Simulation summary

rev-vdW-DF2 run on Al(CH₃)₂F(ads) on Mo(321) finished: shortest bond from adsorbate Al to surface Mo = 2.70 Å, shortest bond from adsorbate C to surface Mo = 2.29 Å, shortest bond from adsorbate F to surface Mo = 2.22 Å, longest Al-C bond length within the adsorbate = 2.21 Å, Al-F bond length within the adsorbate = 1.84 Å